NiAs-type PtSb(10-10) surface [P63/mmc], thickness t = 11.0 Å; vdW-DF-C09 (remark: doubtful: it includes the strain energy of another functional's geometry); γ_surf 0.99 J/m²
CaFe2PAs [I4mm], (100) surface, 7.7 Å film; MACE-MPA-0 (machine-learned potential); γ_surf 1.47 J/m²
MnFeP2(010) surface [Pmn21], thickness t = 5.2 Å; GGA-PBEsol; γ_surf 2.87 J/m²
rutile-type iridium oxide(100) surface, thickness t = 11.4 Å; GGA-PBEsol (remark: doubtful: it includes the strain energy of another functional's geometry); γ_surf 2.26 J/m²
In3PAsSb(010) surface [Imm2], thickness t = 4.4 Å; MACE-MPA-0 (machine-learned potential); γ_surf 0.39 J/m²
Ga2NP(11-20) surface [P3m1], thickness t = 3.6 Å; GGA-PBEsol (remark: doubtful: it includes the strain energy of another functional's geometry); γ_surf 0.42 J/m²
rocksalt titanium nitride(110) surface, thickness t = 5.9 Å; MACE-MPA-0 (machine-learned potential); γ_surf 2.62 J/m²
cobalt aluminide(11-20) surface [R-3m], thickness t = 5.4 Å; MACE-MPA-0 (machine-learned potential); γ_surf 1.78 J/m²
CoPd(11-20) surface [R-3m], thickness t = 7.9 Å; PET-OMat-S (machine-learned potential); γ_surf 1.68 J/m²
CaCd2P2(11-20) surface [P-3m1], thickness t = 8.6 Å; PET-OMAD-S+D3(BJ) (machine-learned potential); γ_surf 1.21 J/m²
ordered Sn0.2Ge0.8Te(010) surface [Cm], thickness t = 6.3 Å; GGA-PBEsol (remark: doubtful: the cell's symmetry or starting geometry may have kept it from a lower structure); γ_surf 0.45 J/m²
rock-salt ZrN [Fm-3m], (110) surface, 11.4 Å film; GGA-PBE; γ_surf 2.55 J/m²